compound & symmetry & method & cell volume per atom [Å^3/atom] \\
\hline
La₄SbBi₃ & Pm3̄m & PET-MAD-S 1.6 (machine-learned potential) & 36.4 \\